{"formula": "elemental ruthenium", "sg": "P63/mmc", "case": "pair of substitutional copper (replacing ruthenium) and interstitial boron atoms, supercell of 96 sites, pair distance 4.49 Å, 1 shared host neighbour, B with 6 neighbouring Ru", "xc": "r²SCAN", "change in relaxation volume upon pair formation [Å³]": -0.2, "maximum host-atom displacement [Å]": 0.15, "net Bader charge of copper [e]": 0.06, "nearest Cu–Ru separation [Å]": 2.56, "off-center displacement of Cu [Å]": 0.06, "net Bader charge of boron [e]": -0.03}